First-principles data

Cd3Zr2O7 (Cmc2_1) by Boltzmann equation in r²SCAN -> off-diagonal fraction κOD/κL at 300 K (BTE, r2SCAN) 27.54 %, κL,max/κL,min (r2SCAN, 300 K) 1.24, κ_lat along the lowest-conductivity axis (T = 300 K, r²SCAN) 1.85 W/(m·K), average frequency-normalised phonon broadening at 300 K at the r2SCAN level 3.8 %, κl,avg (300 K, phonon BTE, r2SCAN) 2.12 W/(m·K)
monoclinic SrNb2O6 by Boltzmann equation in r²SCAN -> off-diagonal fraction κOD/κL at 300 K (BTE, r2SCAN) 14.54 %, lattice thermal conductivity anisotropy ratio κ_max/κ_min at 300 K (BTE, r2SCAN) 1.37, κ_lat along the lowest-conductivity axis (T = 300 K, r²SCAN) 3.65 W/(m·K), mean relative phonon linewidth at 300 K (BTE, r2SCAN) 2.22 %, κl,avg (300 K, phonon BTE, r2SCAN) 4.09 W/(m·K)
BaGe2O5 (Cmce) by Boltzmann equation in r²SCAN+rVV10 -> off-diagonal fraction κOD/κL at 300 K (BTE, r2SCAN) 6.00 %, lattice thermal conductivity anisotropy ratio κ_max/κ_min at 300 K (BTE, r2SCAN) 2.67, 300 K lattice thermal conductivity (LTC) in the lowest-κ direction from r2SCAN Boltzmann transport calculations 2.85 W/(m·K), mean relative phonon linewidth at 300 K (BTE, r2SCAN) 1.50 %, κl,avg (300 K, phonon BTE, r2SCAN) 5.54 W/(m·K)
CdV2O6 (Pbcn) by Boltzmann equation in r²SCAN -> off-diagonal fraction κOD/κL at 300 K (BTE, r2SCAN) 20.00 %, lattice thermal conductivity anisotropy ratio κ_max/κ_min at 300 K (BTE, r2SCAN) 2.13, 300 K lattice thermal conductivity (LTC) in the lowest-κ direction from r2SCAN Boltzmann transport calculations 2.00 W/(m·K), mean relative phonon linewidth at 300 K (BTE, r2SCAN) 2.80 %, κl,avg (300 K, phonon BTE, r2SCAN) 2.91 W/(m·K)
Y3GaO6 (Cmc2_1) by Boltzmann equation in r²SCAN -> off-diagonal fraction κOD/κL at 300 K (BTE, r2SCAN) 7.71 %, lattice thermal conductivity anisotropy ratio κ_max/κ_min at 300 K (BTE, r2SCAN) 1.66, 300 K lattice thermal conductivity (LTC) in the lowest-κ direction from r2SCAN Boltzmann transport calculations 4.38 W/(m·K), mean relative phonon linewidth at 300 K (BTE, r2SCAN) 1.80 %, average κL (r2SCAN, 300 K) 5.75 W/(m·K)
wurtzite MgTe (P6_3mc) by Boltzmann equation in r²SCAN+rVV10 -> off-diagonal fraction κOD/κL at 300 K (BTE, r2SCAN) 0.24 %, lattice thermal conductivity anisotropy ratio κ_max/κ_min at 300 K (BTE, r2SCAN) 1.20, 300 K lattice thermal conductivity (LTC) in the lowest-κ direction from r2SCAN Boltzmann transport calculations 12.61 W/(m·K), mean relative phonon linewidth at 300 K (BTE, r2SCAN) 0.93 %, mean phonon thermal conductivity κph at 300 K calculated using r2SCAN with van der Waals corrections 13.44 W/(m·K)
SmBiTe3 (R3m) by Boltzmann equation in r²SCAN+D4 -> off-diagonal fraction κOD/κL at 300 K (BTE, r2SCAN) 2.48 %, κl,avg (300 K, phonon BTE, r2SCAN) 1.88 W/(m·K), r2SCAN+vdW average phonon linewidth-to-frequency ratio at 300 K 1.7 %, smallest principal value of the lattice thermal conductivity tensor at 300 K from r²SCAN with van der Waals interactions 0.68 W/(m·K), lattice thermal conductivity anisotropy ratio κ_max/κ_min at 300 K (BTE, r2SCAN) 3.65
wolframite-type MgWO4 (P2/c) by Boltzmann equation in r²SCAN -> off-diagonal fraction κOD/κL at 300 K (BTE, r2SCAN) 4.55 %, lattice thermal conductivity anisotropy ratio κ_max/κ_min at 300 K (BTE, r2SCAN) 1.95, 300 K lattice thermal conductivity (LTC) in the lowest-κ direction from r2SCAN Boltzmann transport calculations 5.27 W/(m·K), mean relative phonon linewidth at 300 K (BTE, r2SCAN) 1.60 %, κl,avg (300 K, phonon BTE, r2SCAN) 7.44 W/(m·K)
trirutile ZnSb2O6 by Boltzmann equation in r²SCAN -> off-diagonal fraction κOD/κL at 300 K (BTE, r2SCAN) 1.86 %, lattice thermal conductivity anisotropy ratio κ_max/κ_min at 300 K (BTE, r2SCAN) 1.05, 300 K lattice thermal conductivity (LTC) in the lowest-κ direction from r2SCAN Boltzmann transport calculations 19.05 W/(m·K), mean relative phonon linewidth at 300 K (BTE, r2SCAN) 1.05 %, average κL (r2SCAN, 300 K) 19.38 W/(m·K)
Sr2LaSbO6 (P2_1/c) by Boltzmann equation in r²SCAN -> off-diagonal fraction κOD/κL at 300 K (BTE, r2SCAN) 17.88 %, κL,max/κL,min (r2SCAN, 300 K) 1.19, κ_lat along the lowest-conductivity axis (T = 300 K, r²SCAN) 2.13 W/(m·K), average frequency-normalised phonon broadening at 300 K at the r2SCAN level 3.3 %, κl,avg (300 K, phonon BTE, r2SCAN) 2.29 W/(m·K)
monoclinic WO3 (P2_1/c) by Boltzmann equation in r²SCAN -> off-diagonal fraction κOD/κL at 300 K (BTE, r2SCAN) 11.24 %, lattice thermal conductivity anisotropy ratio κ_max/κ_min at 300 K (BTE, r2SCAN) 1.89, 300 K lattice thermal conductivity (LTC) in the lowest-κ direction from r2SCAN Boltzmann transport calculations 5.30 W/(m·K), mean relative phonon linewidth at 300 K (BTE, r2SCAN) 1.84 %, average κL (r2SCAN, 300 K) 7.07 W/(m·K)
Ba3Hf2O7 (I4/mmm) by Boltzmann equation in r²SCAN -> off-diagonal fraction κOD/κL at 300 K (BTE, r2SCAN) 9.00 %, lattice thermal conductivity anisotropy ratio κ_max/κ_min at 300 K (BTE, r2SCAN) 1.90, 300 K lattice thermal conductivity (LTC) in the lowest-κ direction from r2SCAN Boltzmann transport calculations 2.70 W/(m·K), mean relative phonon linewidth at 300 K (BTE, r2SCAN) 2.79 %, κl,avg (300 K, phonon BTE, r2SCAN) 4.31 W/(m·K)
Y2Pt2O7 (Fd-3m) by Boltzmann equation in r²SCAN -> off-diagonal fraction κOD/κL at 300 K (BTE, r2SCAN) 2.46 %, lattice thermal conductivity anisotropy ratio κ_max/κ_min at 300 K (BTE, r2SCAN) 1.00, 300 K lattice thermal conductivity (LTC) in the lowest-κ direction from r2SCAN Boltzmann transport calculations 21.02 W/(m·K), mean relative phonon linewidth at 300 K (BTE, r2SCAN) 1.35 %, κl,avg (300 K, phonon BTE, r2SCAN) 21.02 W/(m·K), r2SCAN orientationally averaged lattice thermal conductivity κ_lat for 20 nm grains at 300 K 4.08 W/(m·K)
CsErCdTe3 (Cmcm) by Boltzmann equation in r²SCAN+rVV10 -> off-diagonal fraction κOD/κL at 300 K (BTE, r2SCAN) 7.00 %, lattice thermal conductivity anisotropy κ_max/κ_min at 300 K (dispersion-corrected r2SCAN) 3.53, smallest principal value of the lattice thermal conductivity tensor at 300 K from r²SCAN with van der Waals interactions 0.46 W/(m·K), r2SCAN+vdW average phonon linewidth-to-frequency ratio at 300 K 2.0 %, κl,avg (300 K, phonon BTE, r2SCAN) 1.10 W/(m·K)
Cd2Zn2TeS3 (C2) by Boltzmann equation in r²SCAN+rVV10 -> off-diagonal fraction κOD/κL at 300 K (BTE, r2SCAN) 1.01 %, lattice thermal conductivity anisotropy ratio κ_max/κ_min at 300 K (BTE, r2SCAN) 1.11, 300 K lattice thermal conductivity (LTC) in the lowest-κ direction from r2SCAN Boltzmann transport calculations 6.26 W/(m·K), mean relative phonon linewidth at 300 K (BTE, r2SCAN) 1.14 %, κl,avg (300 K, phonon BTE, r2SCAN) 6.52 W/(m·K)
KAlSb4 (Pnma) by Boltzmann equation in r²SCAN+rVV10 -> off-diagonal fraction κOD/κL at 300 K (BTE, r2SCAN) 4.88 %, lattice thermal conductivity anisotropy ratio κ_max/κ_min at 300 K (BTE, r2SCAN) 4.17, 300 K lattice thermal conductivity (LTC) in the lowest-κ direction from r2SCAN Boltzmann transport calculations 0.79 W/(m·K), mean relative phonon linewidth at 300 K (BTE, r2SCAN) 1.42 %, mean phonon thermal conductivity κph at 300 K calculated using r2SCAN with van der Waals corrections 1.64 W/(m·K)
ScO2 (C2/m) by Boltzmann equation in r²SCAN -> off-diagonal fraction κOD/κL at 300 K (BTE, r2SCAN) 1.03 %, lattice thermal conductivity anisotropy ratio κ_max/κ_min at 300 K (BTE, r2SCAN) 1.18, κ_lat along the lowest-conductivity axis (T = 300 K, r²SCAN) 22.4 W/(m·K), mean relative phonon linewidth at 300 K (BTE, r2SCAN) 0.84 %, κl,avg (300 K, phonon BTE, r2SCAN) 24.40 W/(m·K)
Cu2CdSiSe4 (Pc) by Boltzmann equation in r²SCAN+rVV10 -> off-diagonal fraction κOD/κL at 300 K (BTE, r2SCAN) 5.52 %, lattice thermal conductivity anisotropy κ_max/κ_min at 300 K (dispersion-corrected r2SCAN) 1.15, smallest principal value of the lattice thermal conductivity tensor at 300 K from r²SCAN with van der Waals interactions 2.30 W/(m·K), r2SCAN+vdW average phonon linewidth-to-frequency ratio at 300 K 3.2 %, κl,avg (300 K, phonon BTE, r2SCAN) 2.44 W/(m·K)
Mn2ScO6 (P-31m) by Boltzmann equation in r²SCAN -> off-diagonal fraction κOD/κL at 300 K (BTE, r2SCAN) 3.59 %, mean relative phonon linewidth at 300 K (BTE, r2SCAN) 1.47 %
CrTiVSe4 (Cm) by Boltzmann equation in r²SCAN -> off-diagonal fraction κOD/κL at 300 K (BTE, r2SCAN) 1.84 %, mean relative phonon linewidth at 300 K (BTE, r2SCAN) 0.90 %
Ag2BeSnS4 (I-42m) by Boltzmann equation in r²SCAN -> off-diagonal fraction κOD/κL at 300 K (BTE, r2SCAN) 15.27 %, lattice thermal conductivity anisotropy ratio κ_max/κ_min at 300 K (BTE, r2SCAN) 1.70, 300 K lattice thermal conductivity (LTC) in the lowest-κ direction from r2SCAN Boltzmann transport calculations 0.76 W/(m·K), mean relative phonon linewidth at 300 K (BTE, r2SCAN) 5.35 %, κl,avg (300 K, phonon BTE, r2SCAN) 1.12 W/(m·K), r2SCAN orientationally averaged lattice thermal conductivity κ_lat for 20 nm grains at 300 K 0.731 W/(m·K)
monticellite (CaMgSiO4) (Pnma) by Boltzmann equation in r²SCAN -> off-diagonal fraction κOD/κL at 300 K (BTE, r2SCAN) 6.26 %, lattice thermal conductivity anisotropy ratio κ_max/κ_min at 300 K (BTE, r2SCAN) 1.53, κ_lat along the lowest-conductivity axis (T = 300 K, r²SCAN) 5.08 W/(m·K), mean relative phonon linewidth at 300 K (BTE, r2SCAN) 1.54 %, κl,avg (300 K, phonon BTE, r2SCAN) 6.83 W/(m·K); vs observed: thermal conductivity = 3.19 W/(m K) (monticellite, 298 K)
MgGa10O16 (R3m) by Boltzmann equation in r²SCAN -> off-diagonal fraction κOD/κL at 300 K (BTE, r2SCAN) 7.68 %, lattice thermal conductivity anisotropy ratio κ_max/κ_min at 300 K (BTE, r2SCAN) 1.08, 300 K lattice thermal conductivity (LTC) in the lowest-κ direction from r2SCAN Boltzmann transport calculations 12.60 W/(m·K), mean relative phonon linewidth at 300 K (BTE, r2SCAN) 1.66 %, κl,avg (300 K, phonon BTE, r2SCAN) 12.95 W/(m·K), r2SCAN orientationally averaged lattice thermal conductivity κ_lat for 20 nm grains at 300 K 3.32 W/(m·K)
Mg2GaAsN4 (Pmn2_1) by Boltzmann equation in r²SCAN -> off-diagonal fraction κOD/κL at 300 K (BTE, r2SCAN) 0.38 %, κL,max/κL,min (r2SCAN, 300 K) 1.46, κ_lat along the lowest-conductivity axis (T = 300 K, r²SCAN) 45.6 W/(m·K), average frequency-normalised phonon broadening at 300 K at the r2SCAN level 0.5 %, κl,avg (300 K, phonon BTE, r2SCAN) 59.11 W/(m·K)